DFT results

4H-silicon carbide [P63mc, hexagonal], carbon–boron defect pair (C_i–B_Si), 4H polytype, charge +1, Cs symmetry, local vibrational mode: the highest of 5, shared by the defect's B and C by r²SCAN => harmonic isotopic shift Δν relative to ¹²C on ¹³C labeling of the defect's C atom -26.9 1/cm, ¹¹B→¹⁰B isotope shift of the harmonic frequency for the defect's B atom 32.9 1/cm
baddeleyite-type hafnium oxide, nitrogen–zirconium defect pair (N_i–Zr_Hf), charge +1, C1 symmetry, local vibrational mode: the only one by r²SCAN (remark: its lab check passed, but had no case like this) => Δω_harm (¹⁴N → ¹⁵N at the defect N) -14.5 1/cm, Δω_harm (¹⁶O → ¹⁸O at an O site 1.46 Å from the defect N) -15.0 1/cm